Computed values

crystal & system & method & remark & result \\
\hline
a-InGaZnO$_{4}$ at a low density of 5.24 g/cm³ & O atom (neighbours Ga at 1.86 Å (which has 4 O), Ga at 1.92 Å (5 O), In at 2.09 Å (4 O); 2.96 Å from the defect) at an O vacancy holding one H (charge +1; as H on metal; the missing O was bonded to 2 In and 2 Zn; nearest metals Zn at 1.7 Å, In at 2.3 Å, Zn at 2.4 Å, In at 2.8 Å and Zn at 4.3 Å) & LAK on r²SCAN geometries & such values missed their lab check; a learned potential made the glass; includes a lasting rearrangement of the glass & C_Q(¹⁷O) 4.36 MHz; η$_{Q}$ 0.58 \\
baddeleyite-type hafnium dioxide & Co interstitial, total magnetic moment 2 μB for q = +3 and 1 μB for q = +2 & r²SCAN & such values missed their lab check & free-to-bound emission linewidth at 0 K (electron capture in charge state +3) 0.48 eV \\
gas-phase dissociative electron attachment e⁻ + SnMe3(NHtBu) → SnMe2(NHtBu) + CH3⁻ & - & PBE0-D3(BJ)//ωB97X-D3(BJ) & not checked against measurements & reaction threshold energy from thermochemistry at 0 K 2.81 eV \\
an extra V atom in amorphous SiO2 & charge +1, Fermi level at mid-gap, mean over cells' lowest sites & r²SCAN+rVV10 on r²SCAN geometries & not checked against measurements; a learned potential made the glass & solution energy relative to bulk V 1.85 eV; solution energy (atomic V reference) -3.06 eV \\